Ge0.875Rh0.125Se (Pnma), chemically disordered alloy
functional: r²SCAN+rVV10
remark: The cell didn't keep the structure that is given, since its layers have bonded to each other (one Rh-Se contact between them has closed from 3.13 to 2.43 Å), so its values are those of a distorted form
average length of the germanium–selenium bonds in this structure: 2.56 Å
average length of the rhodium–selenium bonds in this structure: 2.59 Å